{"compound": "gas-phase ion-pair formation e⁻ + Y(SMe)3 → Y(SMe)2⁺ + SMe⁻ + e⁻", "method": "r2SCAN-D4//ωB97X-D3(BJ)", "remark": "not checked against measurements", "thermochemical threshold at 0 K [eV]": 7.77}
{"compound": "production of NH₂⁻ plus Nb(NH₂) by dissociative attachment of a free electron to vapor-phase Nb(NH₂)₂", "method": "ωB97M-V//ωB97X-D3(BJ)", "remark": "not checked against measurements", "thermochemical threshold at 0 K [eV]": 3.34}
{"compound": "dissociative electron ionisation of an isolated OCH₃ molecule into CH₃⁺, atomic oxygen and 2 outgoing electrons", "system": "parent molecule: methoxy radical", "method": "PBE0-D3(BJ)//ωB97X-D3(BJ)", "remark": "not checked against measurements", "thermochemical threshold at 0 K [eV]": 13.92}
{"compound": "gas-phase ion-pair formation e⁻ + Mo(allyl) → Mo⁺ + allyl⁻ + e⁻", "method": "r2SCAN-D4//ωB97X-D3(BJ)", "remark": "not checked against measurements", "thermochemical threshold at 0 K [eV]": 8.72}
{"compound": "the gas-phase dissociative ionization e⁻ + CoCl2(OH) → CoCl2⁺ + OH + 2 e⁻", "method": "r2SCAN-D4//ωB97X-D3(BJ)", "remark": "not checked against measurements", "thermochemical threshold at 0 K [eV]": 12.47}
{"compound": "the gas-phase dissociative ionization e⁻ + CH3CHF2 → CH3CF2 + H⁺ + 2 e⁻", "system": "parent molecule: 1,1-difluoroethane", "method": "r2SCAN-D4//ωB97X-D3(BJ)", "thermochemical threshold at 0 K [eV]": 17.62}
{"compound": "electron-induced dipolar dissociation of gaseous PdO(OH) into PdO⁺ and OH⁻", "method": "ωB97M-V//ωB97X-D3(BJ)", "remark": "not checked against measurements", "thermochemical threshold at 0 K [eV]": 9.72}
{"compound": "dissociative electron ionisation of an isolated OsOF₄ molecule into OsF₄⁺, atomic oxygen and 2 outgoing electrons", "method": "r2SCAN-D4//ωB97X-D3(BJ)", "remark": "not checked against measurements; a ground state's spin is unsure", "thermochemical threshold at 0 K [eV]": 15.88}
{"compound": "gas-phase dissociative ionization e⁻ + Zn(OtBu)2 → Zn(OtBu)⁺ + OtBu + 2 e⁻", "method": "ωB97M-V//ωB97X-D3(BJ)", "remark": "not checked against measurements", "thermochemical threshold at 0 K [eV]": 11.72}
{"compound": "F⁻ production by DEA to gas-phase ZrF₄(PH₃) with ZrF₃(PH₃) as the neutral fragment", "method": "B2GP-PLYP-D3(BJ)//ωB97X-D3(BJ)", "remark": "not checked against measurements", "thermochemical threshold at 0 K [eV]": 3.37}
{"compound": "the gas-phase dissociative ionization e⁻ + HfCp(NH2) → Hf(NH2)⁺ + Cp + 2 e⁻", "method": "r2SCAN-D4//ωB97X-D3(BJ)", "remark": "not checked against measurements", "thermochemical threshold at 0 K [eV]": 10.53}
{"compound": "gas-phase dissociative ionization e⁻ + BMe2(StBu) → BMe2 + StBu⁺ (rearranged) + 2 e⁻", "method": "B2GP-PLYP-D3(BJ)//ωB97X-D3(BJ)", "remark": "not checked against measurements", "thermochemical threshold at 0 K [eV]": 10.80}
{"compound": "the gas-phase dissociative electron attachment e⁻ + SiMe3(OEt) → SiMe3⁻ + OEt", "method": "r2SCAN-D4//ωB97X-D3(BJ)", "remark": "not checked against measurements; a structure keeps a stray imaginary mode", "thermochemical threshold at 0 K [eV]": 4.00}
{"compound": "O⁻ + HfF₂⁺ ion-pair channel of gas-phase HfOF₂ under electron impact", "method": "r2SCAN-D4//ωB97X-D3(BJ)", "remark": "not checked against measurements", "thermochemical threshold at 0 K [eV]": 13.10}
{"compound": "gas-phase dissociative electron attachment e⁻ + Zr(vinyl)Cl3 → Zr(vinyl)Cl2 + Cl⁻", "method": "B2GP-PLYP-D3(BJ)//ωB97X-D3(BJ)", "remark": "not checked against measurements", "thermochemical threshold at 0 K [eV]": 1.46}
{"compound": "the gas-phase ion-pair formation e⁻ + AlCl2(OSiH3) → AlCl(OSiH3)⁺ + Cl⁻ + e⁻", "method": "B2GP-PLYP-D3(BJ)//ωB97X-D3(BJ)", "remark": "not checked against measurements", "thermochemical threshold at 0 K [eV]": 8.85}
{"compound": "gas-phase dissociative ionization e⁻ + In(NEtMe)3 → In(NEtMe)2 + NEtMe⁺ (rearranged) + 2 e⁻", "method": "ωB97M-V//ωB97X-D3(BJ)", "remark": "not checked against measurements", "thermochemical threshold at 0 K [eV]": 7.57}
{"compound": "SeH⁺ + NH₂ + 2e⁻ channel in electron ionization of gas-phase SeH(NH₂)", "method": "PBE0-D3(BJ)//ωB97X-D3(BJ)", "remark": "not checked against measurements", "thermochemical threshold at 0 K [eV]": 12.11}
{"compound": "O⁻ + HfF⁺ ion-pair channel of gas-phase HfOF under electron impact", "method": "B2GP-PLYP-D3(BJ)//ωB97X-D3(BJ)", "remark": "not checked against measurements", "thermochemical threshold at 0 K [eV]": 13.17}
{"compound": "the gas-phase ion-pair formation e⁻ + ZnMe(OiPr) → Zn(OiPr)⁻ + CH3⁺ + e⁻", "method": "CCSD(T)//ωB97X-D3(BJ)", "remark": "not checked against measurements", "thermochemical threshold at 0 K [eV]": 11.35}
{"compound": "CO⁺ + B + 2e⁻ fragmentation channel of gas-phase B(CO) under electron ionization", "method": "PBE0-D3(BJ)//ωB97X-D3(BJ)", "remark": "not checked against measurements", "thermochemical threshold at 0 K [eV]": 15.61}
{"compound": "the gas-phase dissociative ionization e⁻ + Mo(C6H6)(CO)3 → Mo(CO)3 + C6H6⁺ + 2 e⁻", "method": "PBE0-D3(BJ)//ωB97X-D3(BJ)", "remark": "not checked against measurements", "thermochemical threshold at 0 K [eV]": 11.62}
{"compound": "dissociative attachment process e + CoCl₂(NH₂) → Cl + CoCl(NH₂)⁻ in the gas phase", "method": "CCSD(T)//ωB97X-D3(BJ)", "remark": "not checked against measurements", "thermochemical threshold at 0 K [eV]": 0.51}
{"compound": "electron-induced loss of a singly charged iodine cation from gas-phase AlH₂I leaving neutral AlH₂ and 2 free electrons", "method": "ωB97M-V//ωB97X-D3(BJ)", "remark": "not checked against measurements", "thermochemical threshold at 0 K [eV]": 13.93}